Compound, System, Theory, Remark, "ΔE_rem (minimum over sites found, any ligands supplied by the surface) [eV]"
initially unpassivated TiN(100) with bromine adsorbed to an areal density of 8.4 atoms/nm², "removal of one surface atom as TiBr(g), 0.71 nm² cell", RPBE//r2SCAN+rVV10, not checked against measurements; an upper bound, 5.24
"initially bare Si0.5Ge0.5(100), with buckled dimers (p(2×2)), after adsorbing 6.5 Br per nm²", "removal of one surface atom as GeBr4(g), 1.23 nm² cell", HSE06//r2SCAN+rVV10, not checked against measurements; an upper bound; one random arrangement of the alloy, 6.04